At the r2SCAN+rVV10 level, NiCoS4 in P2/m, #10 shows an elastic modulus c11 of 69.8 GPa, an elastic modulus c12 of 27.9 GPa, an elastic modulus c13 of 27.2 GPa, an elastic modulus c22 of 217 GPa, an elastic modulus c23 of 71.7 GPa and an elastic modulus c33 of 214 GPa. At the r²SCAN level, AgGeSbO5 in C2/c, #15 shows a calculated lowest direct bandgap of 0.95 eV and a calculated SOC-corrected band gap of 0.84 eV. At the r²SCAN level, MgRh2PtB in P4/mmm, #123 shows a per-atom electron population of the occupied Rh(4d) states of 8.4, an EF-referenced center of mass of the occupied Rh 4d partial DOS of -2.37 eV, a per-atom electron population of the occupied Pt(5d) states of 8.9, an EF-referenced center of mass of the occupied Pt 5d partial DOS of -3.71 eV, a per-atom electron population of the occupied B(2p) states of 2.5 and an EF-referenced center of mass of the occupied B 2p partial DOS of -4.87 eV. At the r2SCAN+rVV10 level, C15H17N3O in P-1, #2 shows an average Bader charge of C of 0.25 e, an average Bader charge of H of 0.08 e, an average Bader charge of O of -1.23 e and an average Bader charge of N of -1.29 e. According to r²SCAN, Y8As4PS3 in R-3m, #166 has an EF-referenced center of mass of the occupied P 3p partial DOS of -3.32 eV, a per-atom electron population of the occupied S(3p) states of 4.7 and an EF-referenced center of mass of the occupied S 3p partial DOS of -5.19 eV. At the r²SCAN level, RbSr2SbO5 in Immm, #71 shows an electron effective mass along the a axis of 0.39 m_0, an electron effective mass along the c axis of 0.40 m_0 and a conduction-band effective mass along b of 0.60 m_0. According to r2SCAN+rVV10, C12H30Cl2N2NiO6 in P-1 has a ΔEf of -0.43 eV/atom. According to r²SCAN, Rb2AgInF6 in Fm-3m, #225 has a per-atom electron population of the occupied In(5p) states of 0.5, an indium 5p band centre (filled states only, valence band top at zero) of -4.98 eV, a per-atom electron population of the occupied F(2p) states of 5.7 and a fluorine 2p band centre (filled states only, valence band top at zero) of -3.86 eV. At the r2SCAN+U level, AcNiOsO6 in P312 shows an average Bader charge of Ni of 1.38 e, an average Bader charge of Ac of 2.43 e, an average Bader charge of Os of 2.75 e and an average Bader charge of O of -1.09 e. At the r2SCAN+rVV10 shifted to the HSE06 gap level, NpBr2Cl3 in Imm2, #44 shows a refractive index na at 589 nm of 1.85, a refractive index along the b axis at 589 nm of 2.33 and a refractive index at 589 nm for light polarized along c of 2.38. At the r²SCAN level, Ti2Cu2GeSiAs2 in P-4m2, #115 shows an avg. Im ε_inter for λ from 800 to 2500 nm of 31. According to r2SCAN+rVV10, Cs3Ac2NpS6 in C2/m, #12 has a largest sphere-integrated spin magnetic moment of 3.67 μB. According to r²SCAN, CaYNi8C2 in P6/mmm, #191 has a CIE 1976 lightness of 80, a CIE a* of -2, a CIE 1976 b* coordinate of 2 and a chroma (C*ab) of 3. At the r²SCAN level, Co2NiPd6 in C2/m shows a shortest Co–Co bond length of 2.54 Å, a NN Ni–Pd separation of 2.56 Å and a NN Co–Pd separation of 2.59 Å. At the r²SCAN level, ZrNb2Mn3 in P4/mmm, #123 shows a λ at the reflectance dip of 410 nm and a reflectance at the dip of 46 %. At the r²SCAN level, MgAgZn4 in F-43m, #216 shows an interband imaginary permittivity ε″ at 0.5 eV of 26, an interband imaginary permittivity ε″ at 0.75 eV of 21, an interband imaginary permittivity ε″ at 1 eV of 26, an interband imaginary permittivity ε″ at 1.25 eV of 46, an interband imaginary permittivity ε″ at 1.5 eV of 54 and an interband imaginary permittivity ε″ at 2 eV of 45. According to r2SCAN with spin–orbit coupling, PtAu2F8 in P-1, #2 has a SOC-induced valence-band spin splitting of 0.00 meV, a spin-splitting parameter α of the valence band of 0.00 eV Å, a SOC-induced conduction-band spin splitting of 0.00 meV and a spin-splitting coefficient αCB of 0.00 eV Å. At the r²SCAN level, CrFePt14 in P4/mmm, #123 shows a ΔEf of -0.17 eV/atom. At the r²SCAN level, RbPdU2S4 in Cmcm, #63 shows a ΔEf of -1.61 eV/atom. At the r²SCAN level, Rh2TaIn in P4/mmm, #123 shows a shear elastic modulus of 77.2 GPa, an E of 205 GPa, a ν of 0.33, a ρ_calc of 12.9 g/cc, an incompressibility K of 196 GPa and an elastic anisotropy (universal index) of 0.22. According to r²SCAN, Bi4(BO3)4(O2) in P-1, #2 has a spontaneous magnetization of 0.072 T. At the r2SCAN+rVV10 level, CsLi2As in Pmmn, #59 shows a modulus of the lithium nuclear quadrupole coupling e²Qq/h of 0.299 MHz, a highest ν_NQR(Li) of 0.150 MHz, a main component Vzz of the EFG tensor at As of 5.46 ×10²¹ V/m², an electric field gradient asymmetry η at the arsenic nucleus of 0.47, a modulus of the arsenic nuclear quadrupole coupling e²Qq/h of 41.1 MHz and a highest ν_NQR(As) of 21.3 MHz. At the r2SCAN+U+rVV10 shifted to the HSE06 gap level, Rb2KMn3Br9 in R-3m, #166 shows a threshold energy for direct absorption of 1 per micrometer of 4.65 eV, a calculated absorption onset relative to the band gap of 0.10 eV, a threshold energy for direct absorption of 10 per micrometer of 5.02 eV, an absorption coefficient at 589 nm from direct transitions of 0.00 per μm and a photovoltaic efficiency limit of a 0.5 μm film from direct optical transitions of 0.0 %. According to r²SCAN, Sr2Pd3InSn4 in P-4m2 has a Fermi-level DOS projected onto Sr 4d orbitals (per eV per Sr atom) of 0.35, a Fermi-level DOS projected onto Pd 4d orbitals (per eV per Pd atom) of 0.25, a Fermi-level DOS projected onto In 5s orbitals (per eV per In atom) of 0.028, a Fermi-level DOS projected onto In 5p orbitals (per eV per In atom) of 0.18, a Fermi-level DOS projected onto Sn 5s orbitals (per eV per Sn atom) of 0.060 and a Fermi-level DOS projected onto Sn 5p orbitals (per eV per Sn atom) of 0.47. According to r2SCAN+U, CaMn2PuO6 in Cm has an average Bader charge of Ca of 1.61 e, an average Bader charge of Mn of 1.86 e, an average Bader charge of Pu of 2.32 e and an average Bader charge of O of -1.27 e. At the r²SCAN level, Li2Tl(CO3)(PO4) in P21/m, #11 shows a main component Vzz of the EFG tensor at Li of 0.152 ×10²¹ V/m², an electric field gradient asymmetry η at the lithium nucleus of 0.53, a modulus of the lithium nuclear quadrupole coupling e²Qq/h of 0.147 MHz, a highest ν_NQR(Li) of 0.077 MHz, a main component Vzz of the EFG tensor at Tl of 15.7 ×10²¹ V/m² and an electric field gradient asymmetry η at the thallium nucleus of 0.55. At the r2SCAN+U+rVV10 level, Na2BaMnCl8 in P2/m shows a NN Mn–Cl separation of 2.27 Å, a NN Na–Cl separation of 2.80 Å and a NN Ba–Cl separation of 3.10 Å. According to r2SCAN+rVV10 shifted to the HSE06 gap, CsAuSiS3 in C2/m, #12 has a threshold energy for direct absorption of 1 per micrometer of 3.58 eV, a calculated absorption onset relative to the band gap of 0.73 eV, a threshold energy for direct absorption of 10 per micrometer of 4.17 eV, an absorption coefficient at 589 nm from direct transitions of 0.00 per μm and a photovoltaic efficiency limit of a 0.5 μm film from direct optical transitions of 1.0 %. At the r2SCAN+U+rVV10 level, KLiWBr6 in P-31c shows a calculated lowest direct bandgap of 1.47 eV and a calculated SOC-corrected band gap of 1.22 eV. At the r²SCAN level, La3Ag4Si4 in Immm shows an interband imaginary permittivity ε″ at 3 eV of 16 and an interband imaginary permittivity ε″ at 5 eV of 8.2. At the r²SCAN level, La2RuIr3P4 in P-4m2, #115 shows a Fermi-level DOS projected onto La 5d orbitals (per eV per La atom) of 0.53, a Fermi-level DOS projected onto La 4f orbitals (per eV per La atom) of 0.088, a Fermi-level DOS projected onto Ru 4d orbitals (per eV per Ru atom) of 0.53, a Fermi-level DOS projected onto Ir 5d orbitals (per eV per Ir atom) of 0.27 and a Fermi-level DOS projected onto P 3p orbitals (per eV per P atom) of 0.21. According to r2SCAN+rVV10 shifted to the HSE06 gap, K2TlNpBr6 in P21/c, #14 has a refractive index at 11° from [001] at a wavelength of 589 nm of 1.80, a 589 nm refractive index along an indicatrix axis inclined at 42° to a of 1.81 and a refractive index along the b axis at 589 nm of 1.84.